Calculated properties

crystal  case  theory  remark  shortest bond length Ir-Ir [Å]  longest bond length Ir-Ir [Å]  bond length Ir-N (to the adsorbate) [Å]
clean Ir(111)  surface Ir atom (bonded to 9 Ir, and to N of the adsorbate; 0.2 Å above the adsorbate-free surface's top heavy atom) beside reacted Co(CO)3(NO) (split into C2CoNO3 (on Ir) and CO (on Ir)), adsorbate coverage of 0.98 per nm²  r2SCAN+rVV10  other products may be lower  2.67  2.84  1.99